DFT results

## amorphous indium zinc oxide with an atomic In:Zn ratio of 2:1, O atom (neighbours Zn at 1.92 Å (which has 4 O), In at 2.05 Å (5 O), In at 2.12 Å (5 O); 2.5 Å from the defect) at an O vacancy (charge +2; the missing O was bonded to 3 In and 1 Zn; nearest metals In at 2.3 Å, In at 2.5 Å, In at 2.6 Å, In at 2.8 Å and Zn at 2.9 Å)
HSE06 ΔSCF on r²SCAN geometries results
remark: not checked against measurements; a learned potential made the glass; includes a lasting rearrangement of the glass; without the cell's charged background, about 0.2 eV higher per unit of positive charge
ΔE_B(O 1s) with respect to the pristine-film O average: -0.35 eV